Formula & Space group & Method & Result \\
\hline
rhombohedral LaOF & R-3m & HSE & magnetic moment 0.0 μ_B/atom \\
CsCl-type TiCo & - & r²SCAN+rVV10 & max. atomic moment 1.39 μB; magnetisation μ0M 0.39 T; magnitude of the spin polarisation P at the Fermi energy 66 %; E(lowest non-FM order) − E(FM) 83 meV per magnetic atom \\